Simulation summary

Formula  Functional  Remark  Forward barrier height from the neighboring reactant-side minimum to the saddle point [eV]  Intrinsic reverse barrier from the local minimum adjoining the transition state on the product side [eV]
reaction Ta(CO)* → Ta* + CO* on ε-TaN(10-11)  non-spin-polarized r2SCAN+rVV10//rev-vdW-DF2 in VASP  the same calculation in rev-vdW-DF2 missed its lab check; these minima needn't be the lowest  0.998  0.307
surface reaction SiClCH₃(ads) → CH₃(ads) + SiCl(ads) on HfSi(210)  non-spin-polarized r2SCAN+rVV10//rev-vdW-DF2 in VASP  the same calculation in rev-vdW-DF2 missed its lab check; these minima needn't be the lowest  1.119  0.143
surface reaction SiCl₂CH₂CHCH₂(ads) → CH₂CHCH₂(ads) + SiCl₂(ads) on CoSi₂(110)  non-spin-polarized r2SCAN+rVV10//rev-vdW-DF2 in VASP  the same calculation in rev-vdW-DF2 missed its lab check; these minima needn't be the lowest  0.871  0.028
reaction SiHBr3* → SiBr3* + H* on C54-TiSi2(131)  non-spin-polarized r2SCAN+rVV10//rev-vdW-DF2 in VASP  the same calculation in rev-vdW-DF2 missed its lab check; these minima needn't be the lowest  0.086  0.804